First-principles data

r2SCAN meta-GGA gives LiScCl3 (C2/c) a formation energy of -2.12 eV/atom.

r2SCAN meta-GGA predicts that ordered Hg0.75Cd0.25Sb (No. 4) has a formation energy of 0.00 eV/atom.

r2SCAN meta-GGA predicts that Be2Co5Mn (No. 166) has a formation energy of -0.09 eV/atom.

DFT (PBE) predicts that TaGaYb2O6 (No. 14) has a formation energy of -2.69 eV/atom.